## cubic Rh3V (Pm-3m), Hf dopant on a vanadium site (Hf_V), 1 in 8
r2SCAN results
substitution energy E_sub: -1.40 eV